Calculated properties

Task: estimate the AM05 result for cubic MnRh in Pm-3m (keeping the RhGa lattice).
Answer: electronic DOS in a window of about ±0.2 eV centered on the Fermi energy 0.814 states/eV per atom, Fermi-surface average of vF 3.942 10⁵ m/s, electron spin polarization in an energy window around EF 75.95 % and largest on-site spin moment 3.359 μB
In experiments on unstrained MnRh (tetragonal CuAu (L1_0) type, P4/mmm), the ordered moment is 2.3 μB (for Mn, 77 K, neutron diffraction).

Q: What does AM05 give for orthorhombic FeHfNb in Imma (keeping the TaNbFe lattice)?
A: The electronic DOS in a window of about ±0.2 eV centered on the Fermi energy is 0.820 states/eV per atom.

Q: What does GGA-PBEsol give for Nb2MoCo in P4/mmm (+3.6% uniaxial strain along [001])?
A: The electronic DOS in a window of about ±0.2 eV centered on the Fermi energy is 0.912 states/eV per atom, the Fermi-surface average of vF is 2.952 10⁵ m/s, the electron spin polarization in an energy window around EF is 17.38 %, the largest on-site spin moment is 0.997 μB, the E_strain is 14.49 meV/atom and the applied uniaxial stress (σ > 0 for tension) is 8.176 GPa.

Task: estimate the OFR2 result for Ta2Si in I4/mcm (+2.4% biaxial strain in the (110) plane).
Answer: electronic DOS in a window of about ±0.2 eV centered on the Fermi energy 0.559 states/eV per atom, E_strain 22.60 meV/atom and mean biaxial stress (tension positive) 9.254 GPa

Task: estimate the LDA result for Sr2Au3Ge in R-3m (+1.5% biaxial strain in the (0001) plane, other dimensions held).
Answer: electronic DOS in a window of about ±0.2 eV centered on the Fermi energy 0.412 states/eV per atom

Task: estimate the r²SCAN+SOC result for monoclinic Hf2HgPt2Zn in C2/m.
Answer: electronic DOS in a window of about ±0.2 eV centered on the Fermi energy 0.326 states/eV per atom

Task: estimate the r²SCAN result for tetragonal SiTa3 in I4/mmm (keeping the Zr3Si lattice).
Answer: electronic DOS in a window of about ±0.2 eV centered on the Fermi energy 1.168 states/eV per atom, Fermi-surface average of vF 2.568 10⁵ m/s, free-carrier plasma energy averaged over all directions 3.809 eV, in-plane Drude plasma frequency 4.082 eV, c-axis unscreened plasma energy 3.193 eV and product of resistivity and electron mean free path, averaged over directions 10.81 10⁻¹⁶ Ω m²

Q: What does GGA-PBEsol give for NiAl in Cmcm?
A: The electronic DOS in a window of about ±0.2 eV centered on the Fermi energy is 0.420 states/eV per atom and the Fermi-surface average of vF is 6.134 10⁵ m/s.

Task: estimate the LDA result for cubic AlF6Sr in Fm-3m.
Answer: electronic DOS in a window of about ±0.2 eV centered on the Fermi energy 1.633 states/eV per atom

Q: What does rev-vdW-DF2 give for tetragonal B2La2NiPdRh4 in I4/mmm (+1.5% uniaxial deformation along [001])?
A: The electronic DOS in a window of about ±0.2 eV centered on the Fermi energy is 0.188 states/eV per atom.

Task: estimate the GGA-PBEsol result for Ta4GaAlC2 in P-6m2.
Answer: electronic DOS in a window of about ±0.2 eV centered on the Fermi energy 0.351 states/eV per atom, shear modulus (VRH average) 129.0 GPa, isotropic Young's modulus in the Voigt–Reuss–Hill (VRH) scheme 320.6 GPa, C11 358.4 GPa, C12 116.9 GPa and C13 143.9 GPa

Task: estimate the LDA result for hexagonal titanium diselenide in P63mc.
Answer: electronic DOS in a window of about ±0.2 eV centered on the Fermi energy 0.356 states/eV per atom

Q: What does r²SCAN give for tetragonal Al4CuMo in I4/mmm (keeping the TiCuAl4 lattice)?
A: The electronic DOS in a window of about ±0.2 eV centered on the Fermi energy is 0.149 states/eV per atom, the free-carrier plasma energy averaged over all directions is 4.232 eV, the in-plane Drude plasma frequency is 3.985 eV, the c-axis unscreened plasma energy is 4.687 eV, the product of resistivity and electron mean free path, averaged over directions is 25.34 10⁻¹⁶ Ω m² and the in-plane ρ0 × λ (⊥ c) is 30.97 10⁻¹⁶ Ω m².

Q: What does GGA-PBEsol give for orthorhombic GaHfMgZn in Pmmm (+2.25% equibiaxial strain in (010))?
A: The electronic DOS in a window of about ±0.2 eV centered on the Fermi energy is 0.341 states/eV per atom, the Fermi-surface average of vF is 6.121 10⁵ m/s, the E_strain is 9.360 meV/atom and the mean biaxial stress (tension positive) is 3.733 GPa.

Task: estimate the MS-B86bl result for orthorhombic tungsten diphosphide in Cmc21 (+2% equibiaxial strain in (001)).
Answer: electronic DOS in a window of about ±0.2 eV centered on the Fermi energy 0.201 states/eV per atom, E_strain 14.73 meV/atom and mean biaxial stress (tension positive) 7.885 GPa

Q: What does AM05 give for cubic trinickel aluminide in Fm-3m?
A: The electronic DOS in a window of about ±0.2 eV centered on the Fermi energy is 0.738 states/eV per atom and the Fermi-surface average of vF is 2.916 10⁵ m/s.

Q: What does GGA-PBEsol give for cubic GeHf3 in Pm-3m?
A: The electronic DOS in a window of about ±0.2 eV centered on the Fermi energy is 0.881 states/eV per atom, the Fermi-surface average of vF is 3.771 10⁵ m/s, the free-carrier plasma energy averaged over all directions is 4.616 eV and the product of resistivity and electron mean free path, averaged over directions is 11.20 10⁻¹⁶ Ω m².

Q: What does rMS-RPBEl give for tetragonal CdIn2MgPt2 in P-4m2 (-2% equibiaxial strain in (001))?
A: The electronic DOS in a window of about ±0.2 eV centered on the Fermi energy is 0.404 states/eV per atom.

Q: What does r²SCAN+rVV10 give for InB3As2SbP in Pm?
A: The electronic DOS in a window of about ±0.2 eV centered on the Fermi energy is 0.210 states/eV per atom.

Task: estimate the rVV10+U result for ErPtBi in F-43m (on the lattice of ErPtSb).
Answer: electronic DOS in a window of about ±0.2 eV centered on the Fermi energy 0.054 states/eV per atom, electron spin polarization in an energy window around EF -8.44 % and largest on-site spin moment 3.022 μB

Task: estimate the r²SCAN result for tetragonal Ag2PbS4Sr in I-42m (-1.5% uniaxial deformation along [100]).
Answer: electronic DOS in a window of about ±0.2 eV centered on the Fermi energy 0.549 states/eV per atom, E_strain 1.372 meV/atom and applied uniaxial stress (σ > 0 for tension) -1.265 GPa

Task: estimate the HSE result for tetragonal CaMnP2V in I-4m2 (remark: doubtful).
Answer: electronic DOS in a window of about ±0.2 eV centered on the Fermi energy 0.242 states/eV per atom, electron spin polarization in an energy window around EF -87.68 % and largest on-site spin moment 3.646 μB

Task: estimate the HSE result for cubic InSbSn in F-43m.
Answer: electronic DOS in a window of about ±0.2 eV centered on the Fermi energy 0.604 states/eV per atom and Fermi-surface average of vF 10.35 10⁵ m/s

Task: estimate the GGA-PBEsol result for Nb3C2 in P4/mbm.
Answer: electronic DOS in a window of about ±0.2 eV centered on the Fermi energy 0.438 states/eV per atom, shear modulus (VRH average) 154.1 GPa, isotropic Young's modulus in the Voigt–Reuss–Hill (VRH) scheme 390.2 GPa, C11 487.8 GPa, C12 185.0 GPa and C13 174.0 GPa

Task: estimate the rSCAN result for cubic AlO6ScSr2 in Fm-3m.
Answer: electronic DOS in a window of about ±0.2 eV centered on the Fermi energy 0.759 states/eV per atom

Q: What does HSE give for cubic Ni4RhTa in F-43m (-1.5% equibiaxial strain in (001))?
A: The electronic DOS in a window of about ±0.2 eV centered on the Fermi energy is 0.615 states/eV per atom, the E_strain is 7.276 meV/atom and the mean biaxial stress (tension positive) is -6.771 GPa.

Q: What does GGA-PBEsol give for orthorhombic Nb3Sn2Ta in Amm2?
A: The electronic DOS in a window of about ±0.2 eV centered on the Fermi energy is 0.481 states/eV per atom, the shear modulus (VRH average) is 87.22 GPa, the isotropic Young's modulus in the Voigt–Reuss–Hill (VRH) scheme is 223.2 GPa, the νH is 0.280, the isotropic aggregate VP is 5.255 km s⁻¹ and the transverse elastic wave velocity in the polycrystal is 2.906 km s⁻¹.

Task: estimate the HSE result for triclinic AgBrCaI5 in P1.
Answer: electronic DOS in a window of about ±0.2 eV centered on the Fermi energy 0.352 states/eV per atom, shear modulus (VRH average) 4.91 GPa, isotropic Young's modulus in the Voigt–Reuss–Hill (VRH) scheme 12.94 GPa, νH 0.317, isotropic aggregate VP 2.021 km s⁻¹ and transverse elastic wave velocity in the polycrystal 1.046 km s⁻¹

Task: estimate the HSE result for tetragonal LaRhSn3 in I4mm.
Answer: electronic DOS in a window of about ±0.2 eV centered on the Fermi energy 0.286 states/eV per atom

Task: estimate the r²SCAN+rVV10 result for rhombohedral Ca2Pt3Rh in R-3m (applied [1-100]–[0001] shear of +4.5%).
Answer: electronic DOS in a window of about ±0.2 eV centered on the Fermi energy 0.389 states/eV per atom

Q: What does GGA-PBEsol give for Hf2Mo in I4/mmm?
A: The electronic DOS in a window of about ±0.2 eV centered on the Fermi energy is 1.427 states/eV per atom, the Fermi-surface average of vF is 3.247 10⁵ m/s, the free-carrier plasma energy averaged over all directions is 5.337 eV, the in-plane Drude plasma frequency is 5.787 eV, the c-axis unscreened plasma energy is 4.297 eV and the product of resistivity and electron mean free path, averaged over directions is 6.967 10⁻¹⁶ Ω m².

Task: estimate the HSE result for cubic GaHfNi2 in Fm-3m.
Answer: electronic DOS in a window of about ±0.2 eV centered on the Fermi energy 0.506 states/eV per atom and Fermi-surface average of vF 4.408 10⁵ m/s